First-principles data

Crystal, Symmetry, Case, Method, Remark, Energy of formation [eV]
monoclinic RbTlS5, "Cm, monoclinic", "point defect V_Tl^{×}, 28-atom cell, chemical potentials of the pure elements", r2SCAN+D3(BJ)-ATM, -, 1.68
tetragonal NbPt6Sn, "P4/mmm, tetragonal", "point defect Pt_Nb^{×}, 32-atom cell, chemical potentials of the pure elements", HSE06, doubtful: it includes the strain energy of another functional's geometry, 2.05
tetragonal Ba2AgCu3As4, "P-4m2, tetragonal", "point defect V_As^{×} (site 1 of 3), 30-atom cell, chemical potentials of the pure elements", PET-OMat-S (machine-learned potential), -, 0.67
L12 ScIr3, "Pm-3m, cubic", "point defect V_Sc^{×}, 32-atom supercell, Sc-rich conditions", SG4, doubtful: it includes the strain energy of another functional's geometry, 5.27
tetragonal La5Ga2Sn, "I4/mcm, tetragonal", "point defect Sn_Ga^{×}, 32-atom cell, chemical potentials of the pure elements", LDA, doubtful: it includes the strain energy of another functional's geometry, -0.79
orthorhombic BaPd4B, "Pnma, orthorhombic", "point defect V_B^{×}, 24-atom cell, chemical potentials of the pure elements", HSE06, doubtful: it includes the strain energy of another functional's geometry, 1.31
orthorhombic ordered In0.125Ga0.875Sb, "Pmm2, orthorhombic", "point defect V_Sb^{×} (site 6 of 6), 32-atom cell, chemical potentials of the pure elements", r²SCAN, -, 3.24
rhombohedral Cr4SbSe8, "R-3m, rhombohedral", "point defect H_i^{×}, 26-atom cell, chemical potentials of the pure elements", PBEsol, -, 0.08
trigonal ordered HfS0.5Se1.5, "P3m1, trigonal", "point defect V_Se^{×} (site 2 of 3), 24-atom cell, chemical potentials of the pure elements", revTPSS, doubtful: it includes the strain energy of another functional's geometry, 3.79
LaAgAl4Ge2, R-3m, "neutral Ge vacancy, 32-atom cell, from the pure elements", rMS-RPBEl, doubtful: it includes the strain energy of another functional's geometry, 1.75
PdAg3, P63/mmc, "neutral Ag-on-Pd antisite, 24-atom cell, Pd-rich", r²SCAN, -, 0.29
tetragonal TiTaAl4, "I-4m2, tetragonal", "point defect N_i^{×}, 24-atom cell, chemical potentials of the pure elements", r2SCAN+D3(BJ), -, -0.86